First-principles data

Formula & Case & Method & Remark & IR intensity per cell from the dynamic dipole normal to the surface [km/mol] \\
\hline
H-saturated Si(100)-2×1 (two H per dimer, one on each Si) & band of the symmetric C-H stretch of CH2 bonded to C and N (3 modes per cell) at the reacting site after the step Si-H* + Hf(NEt2)4 → Si-Hf(NEt2)3* + HNEt2, cell area 1.2 nm² & PBEsol & not checked against measurements; the product may have lower forms & 17 \\
hydroxylated α-cristobalite SiO$_2$(101) (single silanols, 4.9 OH/nm²) & band of the bend of OH bonded to Hf and Si (one mode per cell) at the reacting site before the step O-HfCl3* + iPrOH → O-HfCl2(OiPr)* + HCl (earlier: HfCl4 binds at O-H and loses Cl as HCl), cell area 1.6 nm² & r2SCAN+rVV10 & not checked against measurements & 110 \\
amorphous InGaZnO4 with 6.9 OH per nm² & band of the O-H stretch of weakly hydrogen-bonded OH bonded to Ga and W (one mode per cell) at the reacting site before the step O-H* + O-WF5* → (O)2WF4* + HF (earlier: WF6 binds at O-H and loses F as HF), 1.2 nm² cell & PBEsol & not checked against measurements; one small patch, and a learned potential made the glass & 19 \\
O/Ru(0001) at θ = 1/4 ML, hcp hollow sites, (2×2) & band of the symmetric Ru-N stretch of N bonded to two C and two Ru (mixed with the motion of the slab's own bonds; skeletal bend at N bonded to two C and two Ru; one mode per cell) at the reacting site after the step Ti(NMe2)4 → Ti(NMe2)3* + NMe2*, cell area 1.0 nm² & PBEsol & not checked against measurements; the product may have lower forms & 0.4 \\